Calculated properties

When diffusion of the Ir_i defect along the Σ = 5 (310)[001] symmetric tilt CSL boundary in IrAl of the CsCl structure type is calculated with PBEsol (remark: not checked against measurements), the point-defect segregation energy from bulk IrAl (negative if exothermic) is -7.49 eV.